Calculated properties

MACE-MPA-0 (machine-learned potential) predicts that PdTa8 (space group I4/mmm) has a C44 of 60.69 GPa, a VRH Poisson's ratio of 0.389, a longitudinal wave speed cL in a polycrystal of 4.223 km s⁻¹, an aggregate shear-wave velocity VS of 1.801 km s⁻¹ and an elastic-constant Debye temperature TD of 231.2 K.
MEAM (force field) gives CoFe8 (space group I4/mmm) a C44 of 129.4 GPa, a VRH Poisson's ratio of 0.303, a longitudinal wave speed cL in a polycrystal of 6.080 km s⁻¹, an aggregate shear-wave velocity VS of 3.234 km s⁻¹ and an elastic-constant Debye temperature TD of 474.0 K.
DFT-HSE06 predicts that Au3Bi2FrK2 (space group R-3m) has a C44 of 12.31 GPa, a VRH Poisson's ratio of 0.281, a longitudinal wave speed cL in a polycrystal of 1.918 km s⁻¹, an aggregate shear-wave velocity VS of 1.059 km s⁻¹ and an elastic-constant Debye temperature TD of 107.7 K.
DFT-PBEsol predicts that AlCuIrNi (space group F-43m) has a C44 of 128.5 GPa and a VRH Poisson's ratio of 0.359.